Computed values

At the ωB97X-D3(BJ) level, the gas-phase conversion of In(NH₂)Cl₂ to In(NH₂)₂Cl via protonolysis by NH₃ with release of HCl shows a reacting In-Cl bond length in reactant 1 of 2.30 angstrom, a Mayer bond order of the reacting In-Cl bond in the first reactant of 1.02, an In partial charge in the first reactant (Hirshfeld scheme) of 0.68 e, a d(H–N) of the reacting bond in the second reactant of 1.01 angstrom and a H-N Mayer BO (reacting bond, reactant 2) of 1.00. At the ωB97X-D3(BJ) level, the vapor-phase ligand metathesis of InCl₃ with SiH(CH₃)₃ giving InHCl₂ and SiCl(CH₃)₃ shows a reacting In-Cl bond length in reactant 1 of 2.28 angstrom, a Mayer bond order of the reacting In-Cl bond in the first reactant of 1.06, an In partial charge in the first reactant (Hirshfeld scheme) of 0.67 e, a d(Si–H) of the reacting bond in the second reactant of 1.49 angstrom, a Si-H Mayer BO (reacting bond, reactant 2) of 0.94 and a Hirshfeld charge on Si in the second reactant of 0.36 e. At the ωB97X-D3(BJ) level, the product complex of the gas-phase protolysis InCl3 + HBr → InBrCl2 + HCl (singlet) shows an In–Cl distance (bond broken in the reaction) of 2.76 angstrom, an In-Cl Mayer bond order (bond broken by the reaction) of 0.30, a H–Br distance (bond broken in the reaction) of 2.91 angstrom, a H-Br Mayer bond order (bond broken by the reaction) of 0.02, an In-Br bond distance (bond that forms during the reaction) of 2.44 angstrom and a Mayer bond order for the indium–bromine bond established in the course of the reaction of 0.98.